Simulation summary

compound; space group; case; method; result
Rh2WTi; P4/mmm, #123; Mo incorporated on the W sublattice, 25% Mo substitution; r²SCAN; near-Fermi-level density of states (DOS, window half-width ≈ 0.4 eV) 0.813 states/eV per atom
tantala (Ta2O5); Cmmm, #65; (010) surface plane, 19.4 Å thick film; AM05; valence band maximum below the vacuum level 5.52 eV